Simulation summary

Calculations on an O atom (bonded to 3 Al at 1.72 to 1.81 Å; 5.5 Å into the amorphous Al2O3 from the interface) in a stack of monolayer WSe2 capped with amorphous Al2O3 with HSE06 ΔSCF on HSE06+D3(BJ) geometries (remark: atoms' shifts narrowly missed their lab check; one small model of the interface) yield a core-level O 1s binding-energy shift (relative to the mean line inside the amorphous Al2O3) of -0.53 eV.
With r²SCAN ΔSCF, we obtain for an O atom (neighbours Zn at 1.95 Å (which has 5 O), Zn at 2.00 Å (4 O), In at 2.05 Å (6 O); 3.69 Å from the defect) at an O vacancy holding one H (charge -1; as H on metal; the missing O was bonded to 1 In and 2 Zn; nearest metals Zn at 1.9 Å, In at 2.2 Å, Zn at 2.4 Å, Ga at 3.0 Å and Zn at 3.5 Å) in amorphous-phase InGaZnO4 (remark: not checked against measurements; a learned potential made the glass; metals trap two of the electrons, and in HSE06 such forms are almost never as stable as charge +1; without the cell's charged background, about 0.2 eV higher per unit of positive charge) a core-level O 1s binding-energy shift (relative to its element's mean in the defect-free film) of -1.09 eV.
With PBEsol ΔSCF on r²SCAN+rVV10 geometries, we obtain for an O atom (in a molecule with no bond to the surface; bonded to H and C; accepting an H bond from O, donating an H bond to O) of intact adsorbed BuOH on OH-terminated amorphous SiO2 (4.1 OH nm⁻²) (coverage 0.69 per nm²) (remark: not checked against measurements; one small patch, and a learned potential made the glass; the surface is metastable, as it has a lower form) a core-level O 1s binding-energy shift (relative to O bonded to H and C in gaseous BuOH) of -0.23 eV.
Calculations on an O atom (bonded to 2 Si at 1.66 to 1.69 Å and 1 Zr at 2.49 Å; 0.6 Å into the amorphous SiO2 from the SiO2/ZrO2 interface nearest the channel's lower face) in a stack of ZrO2/SiO2 gate stack on Si(001) with r²SCAN ΔSCF on HSE06 geometries (remark: atoms' shifts narrowly missed their lab check; one small model of the interface) yield a core-level O 1s binding-energy shift (relative to the mean line inside the amorphous SiO2 on the channel's upper face) of 0.47 eV.
With HSE06 ΔSCF on r²SCAN geometries, we obtain for an O atom (of a hydroxyl; neighbours In at 2.15 Å (which has 5 O), In at 2.22 Å (5 O), In at 2.44 Å (6 O); H at 0.967 Å; 0.97 Å from the defect) at interstitial H (charge -1; as a hydroxyl; nearest metals In at 2.5 Å, In at 2.5 Å, In at 2.6 Å, In at 2.8 Å and In at 2.8 Å) in amorphous In2O3 (remark: a learned potential made the glass; it may ionize in a larger cell; metals trap two of the electrons, and in HSE06 such forms are almost never as stable as charge +1; includes a lasting rearrangement of the glass; without the cell's charged background, about 0.2 eV higher per unit of positive charge) a core-level O 1s binding-energy shift (relative to its element's mean in the defect-free film) of 1.25 eV.
Calculations on an O atom (neighbours Ga at 1.82 Å (which has 4 O), Ga at 2.02 Å (4 O), In at 2.12 Å (5 O); 2.57 Å from the defect) at interstitial H (charge -1; as H on metal; nearest metals Ga at 1.6 Å, Ga at 2.4 Å, Ga at 2.7 Å, Ga at 2.8 Å and Zn at 3.4 Å) in non-crystalline In–Ga–Zn oxide with [In]:[Ga]:[Zn] = 1:2:1 with HSE06 ΔSCF on r²SCAN geometries (remark: not checked against measurements; a learned potential made the glass; usually not the lowest form at this charge; without the cell's charged background, about 0.2 eV higher per unit of positive charge) yield a core-level O 1s binding-energy shift (relative to its element's mean in the defect-free film) of -0.15 eV.
With HSE06 ΔSCF on HSE06+D3(BJ) geometries, we obtain for an O atom (bonded to 1 H at 0.97 Å and 3 Hf at 2.42 to 2.49 Å; 1.8 Å into the amorphous HfO2 from the interface) in a stack of amorphous HfO2 on monolayer WS2 (remark: atoms' shifts narrowly missed their lab check; one small model of the interface) a core-level O 1s binding-energy shift (relative to the mean line inside the amorphous HfO2) of 1.84 eV.
Calculations on an O atom (of a hydroxyl; neighbours Zn at 2.15 Å (which has 5 O), Zn at 2.20 Å (5 O), In at 2.25 Å (5 O), In at 2.61 Å (6 O); H at 0.998 Å; 1.0 Å from the defect) at interstitial H (charge -1; as a hydroxyl; nearest metals Zn at 2.3 Å, Zn at 2.3 Å, Zn at 2.5 Å, In at 2.6 Å and Ga at 2.7 Å) in amorphous In-Ga-Zn oxide (In:Ga:Zn = 5:1:6) with r²SCAN ΔSCF (remark: a learned potential made the glass; it may ionize in a larger cell; metals trap two of the electrons, and in HSE06 such forms are almost never as stable as charge +1; includes a lasting rearrangement of the glass; without the cell's charged background, about 0.2 eV higher per unit of positive charge) yield a core-level O 1s binding-energy shift (relative to its element's mean in the defect-free film) of 0.97 eV.
Calculations on an O atom (bonded to 1 Al at 1.90 Å, 2 Hf at 2.05 to 2.17 Å and 1 Ti at 2.33 Å; 1.6 Å into the monoclinic HfO2(001) from the electrode's outer plane) in a stack of Ti3AlC–monoclinic HfO2–Ti3AlC junction with all three layers (001)-oriented with LAK ΔSCF on r²SCAN geometries (remark: atoms' shifts narrowly missed their lab check; one small model of the interface; the stack's own moments are left out; the shift's zero is unsure by a few tenths of an eV) yield a core-level O 1s binding-energy shift (relative to the mean line 3 to 5.5 Å from the metal in the monoclinic HfO2(001)) of -0.22 eV.
With HSE06 ΔSCF on r²SCAN+rVV10 geometries, we obtain for an O atom (bonded to C, and to Al of the surface) of intact adsorbed acetic acid on a-Al2O3 (7.2 F/nm²) (coverage 0.90 per nm²) (remark: not checked against measurements; one small patch, and a learned potential made the glass; the surface is metastable, as it has a lower form) a core-level O 1s binding-energy shift (relative to O bonded to C in gaseous AcOH) of 1.90 eV.
Calculations on an O atom (bonded to C, and to Hf of the surface) of intact adsorbed hexafluoroacetylacetone (enol) on hydroxylated monoclinic HfO2(-111) surface (2.3 terminal OH/nm², 2.3 bridging OH/nm²) (coverage 0.76 per nm²) with r²SCAN ΔSCF on r²SCAN+rVV10 geometries (remark: not checked against measurements; at best metastable, as a reacted form is lower; a bond of the surface opens) yield a core-level O 1s binding-energy shift (relative to O bonded to C in gaseous Hhfac) of -2.09 eV, an initial-state part of the O 1s shift (relative to O bonded to C in gaseous Hhfac) of -0.82 eV and a final-state (screening) part of the O 1s shift (relative to O bonded to C in gaseous Hhfac) of -1.27 eV.
With r²SCAN ΔSCF on r²SCAN+rVV10 geometries, we obtain for an O atom (bonded to Ru, and to 3 Ru of the surface) of intact adsorbed RuO4 on clean (0001) surface of ruthenium (coverage 0.99 per nm²) (remark: not checked against measurements; partly dissociated, with a bond stretched by over 18%; at best metastable, as a reacted form is lower) a core-level O 1s binding-energy shift (relative to O bonded to Ru in gaseous RuO4, after adding the adsorbate-free surface's work function) of -3.87 eV, an initial-state part of the O 1s shift (relative to O bonded to Ru in gaseous RuO4, after adding the adsorbate-free surface's work function) of -0.53 eV and a final-state (screening) part of the O 1s shift (relative to O bonded to Ru in gaseous RuO4, after adding the adsorbate-free surface's work function) of -3.34 eV.
With PBEsol ΔSCF on HSE06 geometries, we obtain for an O atom (bonded to 2 Hf at 2.07 to 2.15 Å and 1 Zr at 2.10 Å; 2.1 Å into the orthorhombic Hf0.5Zr0.5O2 from the interface) in a stack of layer of (100)-oriented o-Hf0.5Zr0.5O2 with an amorphous Al2O3 underlayer (remark: atoms' shifts narrowly missed their lab check; one small model of the interface; the alloy is an ordered stand-in) a core-level O 1s binding-energy shift (relative to the mean line inside the orthorhombic Hf0.5Zr0.5O2) of -0.26 eV, an initial-state part of the O 1s shift (relative to the mean line inside the orthorhombic Hf0.5Zr0.5O2) of -0.31 eV and a final-state (screening) part of the O 1s shift (relative to the mean line inside the orthorhombic Hf0.5Zr0.5O2) of 0.05 eV.
Calculations on an O atom (bonded to 1 Si at 1.62 Å and 1 Hf at 1.98 Å with an angle of 139°; bonded to the added Hf; 2.4 Å into the amorphous SiO2 from the interface) at interstitial Hf (charge 0; 1.1 Å into the amorphous SiO2 from the interface) in a stack of monoclinic HfO2(001) film on an amorphous SiO2 substrate with PBEsol ΔSCF on HSE06 geometries (remark: atoms' shifts narrowly missed their lab check; one small model of the interface; includes a wider rearrangement of the stack; atoms move off their sites; includes this model's interface dipole) yield a core-level O 1s binding-energy shift (relative to the mean line inside the monoclinic HfO2 without the defect) of 0.07 eV, an initial-state part of the O 1s shift (relative to the mean line inside the monoclinic HfO2 without the defect) of -0.45 eV and a final-state (screening) part of the O 1s shift (relative to the mean line inside the monoclinic HfO2 without the defect) of 0.52 eV.
Calculations on an O atom (neighbours Ga at 1.89 Å (which has 4 O), Zn at 1.97 Å (4 O), Ga at 2.01 Å (5 O), In at 2.23 Å (5 O); 3.13 Å from the defect) at an O vacancy (charge +2; the missing O was bonded to 2 In and 1 Zn; nearest metals In at 2.2 Å, In at 2.5 Å, Zn at 2.7 Å, Ga at 3.4 Å and Ga at 3.5 Å) in amorphous In-Ga-Zn oxide (In:Ga:Zn = 1:3:2) with r²SCAN ΔSCF (remark: not checked against measurements; a learned potential made the glass; includes a lasting rearrangement of the glass; without the cell's charged background, about 0.2 eV higher per unit of positive charge) yield a core-level O 1s binding-energy shift (relative to its element's mean in the defect-free film) of 0.75 eV.
Calculations on the O atom (of those within 4 Å) whose 1s level changes most at an O vacancy holding one H (charge +1) in amorphous Ga-Zn oxide (Ga:Zn = 1:1) with r²SCAN ΔSCF (remark: not checked against measurements; a learned potential made the glass; without the cell's charged background, about 0.2 eV higher per unit of positive charge; some sites include a lasting rearrangement of the glass) yield a core-level O 1s binding-energy shift (relative to its element's mean in the defect-free film, mean over 6 sites) of 0.34 eV, a core-level O 1s binding-energy shift (relative to its element's mean in the defect-free film, lowest of 6 sites) of 0.06 eV and a core-level O 1s binding-energy shift (relative to its element's mean in the defect-free film, highest of 6 sites) of 0.80 eV.
With LAK ΔSCF on r²SCAN geometries, we obtain for an O atom (neighbours Ga at 1.81 Å (which has 4 O), In at 2.08 Å (5 O), In at 2.20 Å (6 O); 2.58 Å from the defect) at interstitial H (charge -1; as H on metal; nearest metals In at 1.8 Å, Ga at 2.7 Å, In at 2.8 Å, Ga at 2.9 Å and Ga at 3.1 Å) in a-In-Ga-O (cation ratio In:Ga = 1:1) (remark: not checked against measurements; a learned potential made the glass; usually not the lowest form at this charge; without the cell's charged background, about 0.2 eV higher per unit of positive charge) a core-level O 1s binding-energy shift (relative to its element's mean in the defect-free film) of -0.46 eV.
With LAK ΔSCF on r²SCAN geometries, we obtain for an O atom (neighbours Zn at 1.99 Å (which has 4 O), In at 2.14 Å (5 O), In at 2.30 Å (5 O), In at 2.39 Å (4 O); 2.97 Å from the defect) at an O vacancy (charge 0; the missing O was bonded to 3 In and 1 Zn; nearest metals Zn at 1.5 Å, In at 2.0 Å, In at 2.4 Å, In at 2.7 Å and In at 3.4 Å) in non-crystalline In–Ga–Zn oxide with [In]:[Ga]:[Zn] = 3:1:2 (remark: not checked against measurements; a learned potential made the glass; includes a lasting rearrangement of the glass) a core-level O 1s binding-energy shift (relative to its element's mean in the defect-free film) of -0.51 eV.
Calculations on the germanium vacancy (VGe) in quartz-type GeO2 (charge 0, atom: O with 2 O at 1.42 to 1.48 Å, part of the defect) with r²SCAN ΔSCF (remark: such values missed their lab check) yield a core-level O 1s binding-energy shift (relative to the perfect crystal) of 3.24 eV, an initial-state part of the O 1s shift (relative to the perfect crystal) of 3.15 eV and a final-state (screening) part of the O 1s shift (relative to the perfect crystal) of 0.09 eV.
Calculations on an O atom (neighbours Ga at 1.85 Å (which has 4 O), Ga at 1.86 Å (4 O), Ga at 1.97 Å (5 O)) in amorphous In-Ga-Zn oxide (In:Ga:Zn = 1:4:1) (defect-free, quenched sample 2) with r²SCAN ΔSCF (remark: not checked against measurements; a learned potential made the glass) yield a core-level O 1s binding-energy shift (relative to its element's mean in the defect-free film) of 0.19 eV.
Calculations on an O atom (neighbours Ga at 1.88 Å (which has 5 O), Ga at 1.91 Å (5 O), Ga at 1.99 Å (5 O)) in amorphous-phase Ga2O3 (defect-free, quenched sample 1) with HSE06 ΔSCF on r²SCAN geometries (remark: not checked against measurements; a learned potential made the glass) yield a core-level O 1s binding-energy shift (relative to its element's mean in the defect-free film) of -0.91 eV.
Calculations on an O atom (bonded to 2 Al at 1.85 to 2.04 Å and 1 Hf at 2.19 Å; 2.3 Å from the defect's centre; 1.2 Å into the amorphous Al2O3 from the interface) at an O vacancy (charge +2; 0.5 Å into the amorphous Al2O3 from the interface) in a stack of HfO2 on Al2O3 (both amorphous) with r²SCAN ΔSCF on HSE06 geometries (remark: atoms' shifts narrowly missed their lab check; one small model of the interface; includes a wider rearrangement of the stack; the band offset between the layers probably has the wrong sign) yield a core-level O 1s binding-energy shift (relative to the mean line inside the amorphous HfO2 without the defect) of 1.83 eV.
With r²SCAN ΔSCF on HSE06 geometries, we obtain for an O atom (bonded to 2 Si at 1.62 to 1.64 Å with an angle of 144°; 3.5 Å from the defect's centre; 2.8 Å into the Si from the interface) at a regular Si-Si bond with added H (charge 0; spin moment 1 μB; 1.8 Å into the Si from the interface) in a stack of atomistic model 2 of SiO2 on the (001) surface of silicon (remark: atoms' shifts narrowly missed their lab check; one small model of the interface; the mean of any spin-split line; atoms move off their sites; the passivant doesn't stay bonded at the defect; the named bond stays whole, and another breaks; includes this model's interface dipole) a core-level O 1s binding-energy shift (relative to the mean line inside the amorphous SiO2 without the defect) of -1.61 eV.
With PBEsol ΔSCF on r²SCAN+rVV10 geometries, we obtain for an O atom (bonded to 3 Cu of the surface) of reacted N2O (split into N2 (on Cu) and O (on Cu)) on bare Cu(111) (coverage 1.14 per nm²) (remark: not checked against measurements; other products may be lower) a core-level O 1s binding-energy shift (relative to O bonded to N in gaseous N2O, after adding the adsorbate-free surface's work function) of -7.84 eV.